Simulation summary

Hf2ZrIn3 [Cmmm] by PET-OMat-S (machine-learned potential) (remark: without LO-TO splitting) => highest-frequency Γ mode without LO–TO splitting 185 1/cm
Hf₂MoSi₆ [C222, no. 21] by DFT-PBEsol => bulk elastic modulus 167 GPa
Hf₂WIn [P4/mmm, no. 123] by vdW-DF3-opt2 => lowest optical phonon frequency at Γ (imaginary shown as negative) 96.44 1/cm
α-O [C2/m, no. 12], at 6 GPa by BLYP+D3 => highest spin moment of any atom 1.000 Bohr magnetons
Sr2YLaIr [P4/mmm] by PET-MAD-S 1.6 (machine-learned potential) => lowest optical phonon frequency at Γ (imaginary shown as negative) 27.53 1/cm
BaSr₃O₄ [Pm3̄m, no. 221] by r2SCAN+D3(BJ)-ATM => static εr 29
Pt₁₀PdAu [C2/m, no. 12] by EAM (force field) => S-wave velocity of the polycrystalline material 1.659 km/s, Debye temperature ΘD from the average sound velocity 225.9 K
Sc4C2SbAs [P-6m2] by PET-OMat-S (machine-learned potential) => elastic stiffness coefficient c44 63.92 GPa, VRH Poisson's ratio 0.238, longitudinal sound speed in the polycrystalline material 6.244 km/s, S-wave velocity of the polycrystalline material 3.662 km/s, Debye temperature ΘD from the average sound velocity 467.3 K